Simulation summary

chalcopyrite LiInTe2 [I-42d] was studied in vdW-DF3-opt2, where its formation energy equals -0.59 eV per atom. As measured, CaF2 (Fm-3m) has a formation enthalpy of -290.2 kcal/mol (298 K). Within PBEsol, cubic CaF2 is found to have a formation energy of -3.96 eV per atom.